We ran ωB97X-V on an intermediate in the gas-phase ligand-exchange reaction WO(CH3)2F2 + Al(CH3)3 → WO(CH3)3F + Al(CH3)2F (singlet state, old and new bonds both present) and found that its W-F internuclear distance for the bond broken in going from reactants to products is 2.25 angstrom, its MBO of the W–F bond that breaks in the reaction is 0.27, its Al-C internuclear distance for the bond broken in going from reactants to products is 2.20 angstrom, its MBO of the Al–C bond that breaks in the reaction is 0.44, its d(W–C) for the bond formed by the reaction is 2.34 angstrom and its Mayer bond order of the W–C bond formed in the reaction is 0.75.